First-principles data

the aqueous conversion of [Ge(H2PO4)(OH)3(H2O)] (trigonal bipyramidal, singlet, ligand bound by 1 phosphoryl O, protonated at phosphoryl O ×2) to [Ge(H2PO4)(OH)3(H2O)2] (octahedral, singlet, ligand bound by 1 phosphoryl O, protonated at phosphoryl O ×2) (balanced by liquid water; ligand, in any protonation state: phosphate) was studied in PBE0-D3(BJ)/SMD//B3LYP-D4 with no outer waters (remark: not checked against measurements), where its standard Gibbs free energy change at 25 °C equals 29.1 kJ/mol.

Within PBE0-D3(BJ)//ωB97X-D3(BJ), gaseous TaCl4(NHMe) (name: tetrachloro(methylamido)tantalum) (remark: not checked against measurements) is found to have a first vertical ionization energy of 9.83 eV, an adiabatic ionisation energy of 8.75 eV, an electron affinity (vertical) of 1.85 eV, an adiabatic electron affinity E_ea of 2.08 eV and a vertical detachment energy of the anion of 2.39 eV.

An ordered monolayer of the phosphonic acid C18H39O3P (R-PO(OH)2 → RPO3H* + H*, R = octadecyl, H* on a surface anion) on bare wurtzite ZnO(10-10) was studied in rev-vdW-DF2 (remark: not checked against measurements; a small difference, which magnifies errors; at one density or more, protons moved, so the layer isn't quite the equation's product), where its ΔE per added molecule (2.39 → 2.98 molecules/nm², ΔE < 0 favorable) equals -4.3 eV.

The reaction [C4H9O3P]H* + RuCp2 → [C4H9O3P]Ru(C5H5)* + CpH (RuCp2 = bis(cyclopentadienyl)ruthenium) at a full inhibitor layer of butylphosphonic acid (bound by BuPO3H2 + OH* → PC4H10O3* + H2O; 0.7 per nm²) on methylated amorphous SiO2 (a model of SiOCH), with 2.8 Si-CH3 and 1.4 OH per nm² (1.45 nm² cell, gas at 10 Pa) was studied in transition-state theory on optB88-vdW//r²SCAN+rVV10 (remark: not checked against measurements; one patch of a glass that a learned potential made; the slab may have a lower form; with estimated vibrations), where its Arrhenius activation energy at 250 °C, relative to the adsorbed state equals 1.94 eV, its log10 of the forward rate constant from the adsorbed state (s⁻¹) at 250 °C equals -6.7, its decadic logarithm of the reverse reaction rate constant, k in s⁻¹, at 250 °C equals 5.6, its Arrhenius activation energy of the gaseous product's desorption step, 250 °C equals 1.18 eV, its log10 k in s⁻¹ for the product desorption step at 250 °C equals 7.2 and its log10 γ (γ = reaction probability per collision) at 250 °C equals -15.1.

Within r²SCAN (VASP), substitutional As solute on the Ge site at a coherent (111) twin boundary in germanium in Fd-3m (charge q = +1, vs. the same site in the bulk crystal) (remark: not checked against measurements) is found to have a relative energy of the site with local hexagonal stacking at a distance of 1.2 Å from the middle of the fault of -0.031 eV, a site energy at 2.1 Å from the fault center (cubic stacking) of -0.015 eV, a site energy at 4.5 Å from the fault center (cubic stacking) of 0.002 eV and a site energy at 5.3 Å from the fault center (cubic stacking) of -0.004 eV.

Within ωB97M-V//ωB97X-D3(BJ), gaseous CrO3 (name: chromium trioxide) (remark: not checked against measurements; unsure, as CCSD(T) disagrees; the double hybrid and the other functionals disagree) is found to have an electron affinity (vertical) of 3.70 eV, an adiabatic electron affinity E_ea of 4.00 eV and a vertical detachment energy of the anion of 4.21 eV.

The C–C complex (C_Al–C_Al) in sapphire (aluminum oxide) (charge +2, Ci symmetry, atom: one of the defect's two C, with 3 O as neighbours) was studied in r2SCAN, where its highest local vibrational mode (LVM) frequency with only this atom allowed to move equals 1297 cm-1, its middle principal Einstein frequency of the atom with the rest of the lattice held fixed equals 1172 cm-1 and its Einstein-oscillator wavenumber ν̃_E for one atom vibrating along its axis of smallest force constant in an otherwise rigid lattice equals 733 cm-1.

An O atom (bonded to H and C; donating an H bond to N) of intact adsorbed HCOOH on pristine TiN (100) facet (adsorption density 0.86 nm⁻²) was studied in PBEsol ΔSCF on r²SCAN+rVV10 geometries (remark: not checked against measurements; at best metastable, as a reacted form is lower), where its XPS chemical shift of O 1s vs. O bonded to H and C in the free HCOOH molecule, corrected by adding the adsorbate-free surface's work function equals -4.54 eV.

Within transition-state theory with Eckart tunneling on PBE0-D3(BJ)//ωB97X-D3(BJ), the gas-phase reaction SiCl(CH3)3 + cyclo[NHSiH2NHSiH2] → Si(CH3)3(NHSiH2NHSiH2Cl) (second reactant: a molecular model of a silazane ring of two Si; surface modeled: silicon nitride) (remark: not checked against measurements; a structure keeps a stray imaginary mode) is found to have a log₁₀ of the rate coefficient in cm³ molecule⁻¹ s⁻¹ at 100 °C in the high-pressure limit of -27.6, a log₁₀ of the rate coefficient in cm³ molecule⁻¹ s⁻¹ at 200 °C in the high-pressure limit of -25.1, a log₁₀ of the rate coefficient in cm³ molecule⁻¹ s⁻¹ at 300 °C in the high-pressure limit of -23.4 and a log₁₀ of the rate coefficient in cm³ molecule⁻¹ s⁻¹ at 400 °C in the high-pressure limit of -22.2.

Within PBEsol, LuZn12 in I4/mmm (relaxed using the r2SCAN functional) is found to have an average carrier speed at the Fermi level of 10.6 ×10⁵ m/s.

the gas-phase dissociative ionization e⁻ + WCl(OH) → W(OH)⁺ + Cl + 2 e⁻ was studied in B2GP-PLYP-D3(BJ)//ωB97X-D3(BJ) (remark: not checked against measurements; a ground state's spin is unsure), where its thermochemical threshold at 0 K equals 12.30 eV.

Antisite As on the In sublattice in CuAu-I ordered InGaAs2 in P-4m2 (total spin moment of 0 μB in the +2 charge state and 1 μB in the +1 charge state) was studied in DD-r²SCAN (remark: such values missed their lab check), where its ΔE_rel at q = +2, initial geometry q = +1 equals 0.17 eV, its S_HR in charge state +2, from the geometry of charge state +1 equals 9.7, its accepting-mode phonon energy ħΩ for charge state +2, along the +2/+1 configuration coordinate equals 16 meV, its ΔE_rel at q = +1, initial geometry q = +2 equals 0.18 eV, its S_HR in charge state +1, from the geometry of charge state +2 equals 10 and its accepting-mode phonon energy ħΩ for charge state +1, along the +2/+1 configuration coordinate equals 17 meV.

the reaction CH2CHCH2* → CH2CHCH* + H* on Si-terminated CoSi2(111) was studied in harmonic transition-state theory on RPBE//rev-vdW-DF2 (remark: the barrier may be too low, as DFT didn't follow the whole path), where its 200 °C forward rate constant, log10(k/s⁻¹) equals 7.5, its 300 °C forward rate constant, log10(k/s⁻¹) equals 8.6, its 400 °C forward rate constant, log10(k/s⁻¹) equals 9.5 and its log10 of the reverse rate coefficient in s⁻¹ per surface site at 300 °C, for unit coverages of the reacting species equals 8.2.

Within optB88-vdW//r²SCAN+rVV10, the reaction O-[C5H13O2Si]* + Hf(NMe2)4 → O-Hf(NMe2)3* + [C5H13O2Si]NMe2* (Hf(NMe2)4 = tetrakis(dimethylamido)hafnium) at a full inhibitor layer of trimethoxy(propyl)silane (bound by Si(nPr)(OMe)3 + H* → SiC5H13O2* + CH4O; 2.3 per nm²), less one molecule per cell, on hydroxylated m-ZrO2(-111) with 4.5 bridging OH/nm² (1.33 nm² supercell) (remark: not checked against measurements; from a constrained structure, not a true saddle; the true top may be higher) is found to have an E_TS − E(separated reactants) of 0.24 eV and an activation energy from the adsorbed state of 2.42 eV.

TaCl5 adsorbed on bare RuAl(110) (coverage 1.00 per nm², reacted: split into TaCl4 (on Al and Ru) and Cl (on Al and Ru), 1 Ta-Cl bond opened) was studied in vdW-DF2 (remark: the same calculation in r2SCAN+rVV10 missed its lab check; other products may be lower), where its reactive adsorption energy E_ads vs. gas-phase adsorbate (more negative = stronger binding) equals -2.35 eV.

Zn diffusion by exchange with a vacancy in pentatitanium trisilicide in P6_3/mcm (substituting for Ti, as a complex with a vacant Ti site) was studied in r2SCAN, where its μ(Zn) at the transition state equals 0.01 Bohr magnetons, its saddle-point relaxation volume equals 0.2 Å^3, its closest Zn-Ti contact in the saddle-point configuration equals 2.56 Å and its closest Zn-Si contact in the saddle-point configuration equals 2.61 Å.

A Si atom (bonded to 4 I) of intact adsorbed SiI4 on pristine NiAl (110) facet (adsorption density 1.08 nm⁻²) was studied in RPBE ΔSCF on r²SCAN+rVV10 geometries (remark: not checked against measurements; at best metastable, as a reacted form is lower; a charge-transfer final state, so the main line may lie higher), where its XPS chemical shift of Si 2p3/2 vs. Si bonded to 4 I in SiI4(g) (adsorbate-free surface work function added) equals -2.74 eV.

vacant O site in amorphous In–Ga oxide (In:Ga = 3:1) (structure 5, 180 atoms per cell, E_F = E_C, μ = ½E(O2)) was studied in DD-PBE0 (remark: a learned potential made the glass; not checked against measurements; corrected for the glass's own relaxation), where its combined formation (lowest) and long-range migration energy, E_f + E_b, in the +2 charge state equals 3.21 eV.

An N atom (in C7H20NSi, which has no bond to the surface; bonded to H, 2 C and Si) of reacted SiMe3(NEt2) (turned into C7H20NSi (with H from the slab, with no bond to the surface)) on Ru(0001), with a full layer of H in fcc hollows (coverage 0.99 per nm²) was studied in RPBE ΔSCF on r²SCAN+rVV10 geometries (remark: its lab check passed, but had no case like this; other products may be lower; the hole is probably overscreened in this small cell; a charge-transfer final state, so the main line may lie higher), where its N 1s binding energy (referenced to the Fermi level, calibrated to one measured line) equals 401.80 eV.

Interstitial Si in 2H-aluminum nitride (direction-averaged, q = +4, n_def = 1e20 cm⁻³, carrier-phonon scattering not included) was studied in r²SCAN + T-matrix and Boltzmann transport (remark: this method missed its lab check on dopants that give free carriers; the defect's scattering is probably a little low; rough, as an atom is too loosely held to be harmonic), where its κ_L (300 K, massless defect, IFC perturbation only) equals 108 W/mK.

Within r2SCAN, V_N near the interfaces of Si3N4 on polar-terminated Al0.25Ga0.75N (1.2 Å into the amorphous Si3N4 from interface 1, the metal face, (0001), of Al0.25Ga0.75N against Si3N4, total charge +2, reaction: H in the N vacancy → the vacancy + H on a nearby anion) (remark: one path at one site in one model; a higher saddle may be missing; more than one step, with one saddle converged; not checked against measurements) is found to have a forward activation energy of 2.52 eV.

the reaction AlH(CH3)2* → Al(CH3)2* + H* on Al-terminated θ-CuAl2(001) precovered with 6.8 CH3 per nm² (surface cell area 1.46 nm²) was studied in RPBE//rev-vdW-DF2 (remark: the barrier may be too high, as the path starts above the reactants' lowest state; the surface itself rearranges; the layer rearranges into a higher form than its reference, and a lower one may exist), where its E_TS relative to the gas-phase reactant equals 1.28 eV and its TS energy shift, covered minus clean surface, gas-referenced equals 1.84 eV.

Within B2GP-PLYP-D3(BJ)//ωB97X-D3(BJ), the gas-phase DI channel e⁻ + RhF(OH) → 2e⁻ + Rh(OH)⁺ + F (remark: not checked against measurements; a ground state's spin is unsure) is found to have a thermochemical threshold at 0 K of 12.74 eV.

Within rev-vdW-DF2 with HSE06 band edges, Bi at the Ga position in indium gallium zinc oxide in R3m (atoms exchanged with reservoirs of the pure elements) (remark: not checked against measurements) is found to have a formation energy for E_F in the middle of the band gap of 3.51 eV and an energetically most favorable charge state, Fermi level halfway between VBM and CBM of 0.00 e.